First-principles data

| Crystal | Space group | Theory | Result |
|---|---|---|---|
| sodium thallium indium oxide Na₂TlInO₄ | P2/m | r²SCAN + SOC | spin-orbit-induced spin splitting in the valence band 0.00 meV; α (VB spin splitting) 0.00 eV Å; spin-splitting energy ΔE (CB) 0.00 meV; spin-splitting parameter α of the conduction band 0.00 eV Å |
| intermetallic HfZrGa₂ | I4₁md | r²SCAN | Fermi-level density of states g(E_F) in the presence of SOC 0.43 per eV per atom |
| intermetallic Ta₆Mo₅Mn | Immm | r²SCAN | ρ × λ (worst axis) 16.6 ×10⁻¹⁶ Ω m² |
| tantalum molybdenum antimonide Ta₆Mo₅Sb | Immm | r²SCAN | average QTAIM charge of Ta 0.61 e; average QTAIM charge of Mo -0.54 e; average QTAIM charge of Sb -0.96 e |